- eldfellite (FeNaS2O8), neutral Fe on the S site, supercell size: 36 atoms: r²SCAN (remark: not the ground state) computed widest gap near the Fermi level 1.137 eV, computed gap between filled and empty levels 1.137 eV
- gold cobalt oxide AuCoO2 (P6_3/mmc), Mn-on-Co substitution, 1 of 8 replaced: r2SCAN+rVV10 (remark: doubtful: the cell isn't fully relaxed) net spin moment of the cell 13.3 μB, largest spin moment on one atom 2.788 μB
- Cr3Mo3W6C2N10 (Cm): HSE06 computed band gap 0.00 eV
- K-Ba-Bi compound KBaBi (P6_3/mmc), (10-10)-oriented surface, slab thickness = 10.5 Å: PET-MAD-S 1.6 (machine-learned potential) surface energy 0.77 J/m2